Calculated properties

MgZr2Ga2 (No. 127), (201) slab; r2SCAN; surface energy 1.70 J/m²
CeRh2Au (No. 225), (210) slab; r2SCAN; surface energy 1.02 J/m²
Cd2BeTe3 (Cmc21), (110) surface; r2SCAN+rVV10; surface energy 0.38 J/m²
Cu6TaNbTe8 (No. 115), (001) slab; r2SCAN+rVV10; surface energy 0.55 J/m²
α-Sc, (20-23) slab; r2SCAN+rVV10; surface energy 1.44 J/m²
La6Au2N (No. 14), (011) slab; r2SCAN; surface energy 0.77 J/m²
RbP3O8 (No. 147), (11-21) slab; r2SCAN; surface energy 0.54 J/m²
Bi7Al8W(BO3)16 (C2), (001) surface; r2SCAN; surface energy 0.93 J/m²
Th2Hg (No. 140), (101) slab; r2SCAN; surface energy 1.15 J/m²
CaZrNi2As2 (No. 164), (01-11) slab, nonmagnetic calculation; r2SCAN+rVV10; surface energy 1.51 J/m²
SrAg2Au (I4/mmm), (105) surface; r2SCAN (remark: perhaps lowered by a distortion); surface energy 0.34 J/m²
SrPd6Ga4 (P-6m2), (11-21) surface; r2SCAN; surface energy 1.26 J/m²
PbSnS2 (No. 11), (001) slab; r2SCAN+rVV10; surface energy 0.25 J/m²
Hf5OsSb2 (No. 140), (110) slab; r2SCAN; surface energy 1.27 J/m²
BiTi8O7 (No. 65), (010) slab; r2SCAN; surface energy 0.86 J/m²
RbBa4Sb3O (No. 140), (110) slab; r2SCAN+rVV10; surface energy 0.63 J/m²
Y2Se3 (No. 70), (103) slab; r2SCAN; surface energy 0.50 J/m²
VNiB (Pnma), (112) surface, no spin; r2SCAN; surface energy 3.21 J/m²
Sr2ZnN2 (No. 139), (110) slab; r2SCAN; surface energy 0.59 J/m²
Gd3RuO7 (Cmc21), (010) surface; r2SCAN (remark: perhaps lowered by a distortion); surface energy 1.47 J/m²
Sc5Ge3 (P63/mcm), (0001) surface; PBEsol; surface energy 1.44 J/m²
LiTi2S4 (No. 12), (20-1) slab; r2SCAN; surface energy 0.41 J/m²
GaSiO3 (No. 88), (110) slab; r2SCAN; surface energy 0.86 J/m²
C14 TaMn2, (21-30) slab; r2SCAN; surface energy 2.59 J/m²
BaCaFeN2 (C2/m), (001) surface; r2SCAN; surface energy 0.45 J/m²
MgZn3S4 (Pmn21), (110) surface; r2SCAN; surface energy 0.49 J/m²
Bi5Se8 (F-43m), (111) surface; r2SCAN+rVV10; surface energy 0.30 J/m²
Gd3Ni7B2 (No. 194), (0001) slab; r2SCAN; surface energy 1.48 J/m²
CaSnN2 (Pna21), (110) surface; r2SCAN+rVV10; surface energy 1.48 J/m²
ScAuGe (No. 186), (20-23) slab; r2SCAN+rVV10; surface energy 1.58 J/m²
CdSn2Te3 (No. 164), (0001) slab; r2SCAN+rVV10; surface energy 0.45 J/m²
Ir2Si (No. 62), (111) slab; PBEsol; surface energy 2.57 J/m²